GGA-PBEsol run on RbNaPb2As2 (rubidium sodium lead arsenide) (space group Cm) finished: volume = 31.3 A^3/atom
rVV10 run on TiIrCoAl (space group P4mm), Ni substituting for Ir, 1 in 8 (remark: doubtful: it includes the strain energy of another functional's geometry) finished: energy of substitution = 0.67 eV
r²SCAN run on intermetallic PdNi3In6 (space group P3m1) finished: a-axis lattice constant = 4.426 Å, c = 10.73 Å
optB88-vdW run on Ti6AlAs2 (titanium aluminum arsenide) (space group P31m), neutral aluminum on the arsenic site (Al_{As}), 27-atom cell, from the pure elements (remark: doubtful: it includes the strain energy of another functional's geometry) finished: formation energy = 2.14 eV
r2SCAN+D3(BJ)-ATM run on GaIn3P2Sb2 (space group R3m) finished: formation energy from the elements = -0.26 eV per atom
r²SCAN run on HfTa2Te6 (hafnium tantalum telluride) (space group C2/m) (remark: doubtful: it includes the strain energy of another functional's geometry) finished: formation energy from the elements = -0.57 eV per atom
rev-vdW-DF2 run on CuAgBiF8 (copper silver bismuth fluoride) (space group Cm) (remark: doubtful: the cell and its end members may not have kept one structure) finished: ΔE_mix vs. C2/m Ag2BiF8 and C2/m Cu2BiF8 = 7.511 meV atom⁻¹
GGA-PBEsol run on intermetallic TiIrRhIn (space group I-4m2), molybdenum on the titanium site (Mo_{Ti}), 1 in 8 finished: energy of substitution = 2.50 eV
r²SCAN run on TiNbC2 (titanium niobium carbide) (space group P4/mmm), neutral titanium on the niobium site (Ti_{Nb}), 32-atom cell, from the pure elements finished: formation energy = -0.63 eV
HSE run on InGaBi2 (space group C2/m), (110) surface, 8.5 Å film (remark: doubtful) finished: near-Fermi-level density of states (DOS, window half-width ≈ 0.2 eV) = 0.421 states/eV per atom
HSE run on intermetallic CaPdCuZn (space group R3m) finished: near-Fermi-level density of states (DOS, window half-width ≈ 0.4 eV) = 0.341 states/eV per atom
HSE run on ZrSnS4 (zirconium tin sulfide) (space group Pmn21), indium on the tin site (In_{Sn}), 1 in 4 (remark: doubtful: it includes the strain energy of another functional's geometry) finished: energy of substitution = 0.98 eV
r²SCAN run on Nb3CN2 (space group R32), hafnium on the niobium site (Hf_{Nb}) (site 1 of 2), 1 in 24 finished: a-axis lattice constant = 5.233 Å, c = 16.48 Å, mean distance between the dopant and its 6 nearest neighbours = 2.246 Å, lattice volume change on a per-atom basis = 0.405 %
rVV10 run on Mo3TiS2Te6 (space group P3m1), selenium on the tellurium site (Se_{Te}) (site 1 of 6), 1 in 24 finished: near-Fermi-level density of states (DOS, window half-width ≈ 0.4 eV) = 0.343 states/eV per atom
v2-sregTM run on ZrTiN2 (space group P4mm), C substituting for N (site 3 of 6), 1 in 24 finished: near-Fermi-level density of states (DOS, window half-width ≈ 0.4 eV) = 0.397 states/eV per atom
r2SCAN+SOC run on intermetallic VAl12 (space group Im-3), gallium on the aluminum site (Ga_{Al}), 1 in 24 finished: near-Fermi-level density of states (DOS, window half-width ≈ 0.4 eV) = 0.496 states/eV per atom